{"compound": "Ca4Al2N", "system": "(110)-cut slab, ca. 8 Å thick, in the ordered crystal's own setting, outermost Ca sites occupied by Ba", "method": "PBEsol", "average nearest-neighbor distance [Å]": 2.439, "thickness between the outermost atoms [Å]": 8.376, "minimum distance d_min from a substitution site to any atom in the rest of the slab [Å]": 2.386}
{"compound": "UCoP2", "space_group": "P4/nmm", "method": "PBEsol", "lattice parameter a [Å]": 3.654, "c-axis length [Å]": 8.990, "volumetric mass density [g/cm³]": 9.931, "average nearest-neighbor distance [Å]": 2.470, "minimum atomic pair distance r_min [Å]": 2.256}
{"compound": "Mo5Se8Te2", "system": "neutral Te vacancy defect (site 2 of 2) in a sheet, 30 atoms per supercell", "method": "LDA", "remark": "doubtful", "E_vac − E_CBM [eV]": 4.51}
{"compound": "IrCoNi2Al4", "space_group": "I4mm", "method": "r2SCAN", "volume [Å^3/atom]": 12.2}